Calculated properties

(Al, P)-codoped t-HfO2 (P42/nmc) with dopants on 9.38% and 9.38% of cation sites, respectively, stress-free, one quasi-random Hf26Al3P3O64 cell by PBEsol (remark: the same calculation in r2SCAN+rVV10 missed its lab check; the tetragonal cell is distorted, and is tetragonal only on average) -> energy relative to the monoclinic phase 16.2 meV per formula unit
antipolar o-Hf0.5Zr0.5O2 (Pbca) with 9.38% of cation sites occupied by Ga and 9.38% by P, stress-free, one quasi-random Hf13Zr13Ga3P3O64 cell by PBEsol (remark: not checked against measurements) -> energy relative to the monoclinic phase 158.4 meV per formula unit
antipolar orthorhombic (Pbca) ZrO2 with Al on 6.25% of the cation sites and V on 6.25% of the cation sites, stress-free, one quasi-random Zr28Al2V2O64 cell by HSE06 on r2SCAN+rVV10 geometries (remark: not checked against measurements) -> energy relative to the monoclinic phase 96.9 meV per formula unit